ordered Cd0.25Hg0.75Te in P-4m2, tetragonal, In(Hg) (site 2 of 2), substitution level 1/12 by r²SCAN+SOC (remark: doubtful: it includes the strain energy of another functional's geometry) → substitutional energy 0.1 eV
SrMnCr2O8 in P-3, V substituting for Cr, 1 in 6 by DFT-PBEsol (remark: not the ground state) → substitutional energy -1.7 eV
ZrSi2O6 in C2/c, monoclinic, As(O) (site 3 of 3), substitution level 1/24 by MACE-MPA-0+D3(BJ) (machine-learned potential) → substitutional energy 6.4 eV
D019 Ni3In, Ti(In), substitution level 1/6 by DFT-r2SCAN (remark: doubtful) → substitutional energy -1.2 eV
zincblende gallium nitride in F-43m, cubic, W(Ga), substitution level 1/16 by DFT (LDA) (remark: doubtful: it includes the strain energy of another functional's geometry) → substitutional energy 4.7 eV
HgZnC4N4S4 in P1, triclinic, Te(S), substitution level 1/8 by DFT-r2SCAN → substitutional energy 0.7 eV
TiMo3Se8 in P-6m2, hexagonal, I(Se) (site 2 of 4), substitution level 1/24 by rVV10 → substitutional energy 1.0 eV
Ni3Al8 in C2/m, monoclinic, Cu(Ni) (next to 12 Al), substitution level 1/9 by OFR2 (remark: doubtful: it includes the strain energy of another functional's geometry) → substitutional energy 0.8 eV
Ni5AuCu2In4 in P3m1, Ag substituting for Cu (next to 3 Au, 5 In and 6 Ni), 1 in 6 by MACE-MPA-0 (machine-learned potential) → substitutional energy 0.2 eV
cadmium diarsenide (CdAs2) in I4122, tetragonal, Pd(As), substitution level 1/16 by DFT-PBEsol → substitutional energy 1.3 eV
Ba2CuZn in P63/mmc, Fe substituting for Cu, 1 in 8 by DFT (LDA) (remark: doubtful: it includes the strain energy of another functional's geometry) → substitutional energy 1.5 eV
cubic antiperovskite Ca3GeO in Pm-3m, cubic, As(O), substitution level 1/7 by DFT (LDA) (remark: doubtful: it includes the strain energy of another functional's geometry) → substitutional energy 7.7 eV
Sr3Pt4Ge2 in C2/m, K substituting for Sr (12-fold site), 1 in 9 by WC (remark: doubtful: it includes the strain energy of another functional's geometry) → substitutional energy 2.0 eV
scheelite-type scandium vanadate in I41/a, tetragonal, Zn(Sc), substitution level 1/10 by DFT-PBEsol → substitutional energy 7.9 eV
MnRh6Ga in Pmmm, Si substituting for Ga, 1 in 4 by DFT-r2SCAN (remark: doubtful: it includes the strain energy of another functional's geometry) → substitutional energy -0.2 eV
Bi2Si3O9 in P63/m, hexagonal, Re(Si), substitution level 1/6 by DFT (LDA) (remark: doubtful: it includes the strain energy of another functional's geometry) → substitutional energy 6.8 eV